Compound & Case & Method & min. d(O–Rh), adsorbate O to surface Rh [Å] & min. d(C–Rh), adsorbate C to surface Rh [Å] & Largest-magnitude change in C-O bond length on adsorption (signed) [Å] & Maximum change in C–C bond length upon adsorption [Å] & Largest-magnitude change in O-H bond length on adsorption (signed) [Å] \\
\hline
enol tautomer of acetylacetone adsorbed on bare Rh(111) & adsorbed as the whole molecule, 1.01 per square nanometre & r2SCAN+rVV10 & 2.05 & 2.12 & 0.110 & 0.059 & -0.029 \\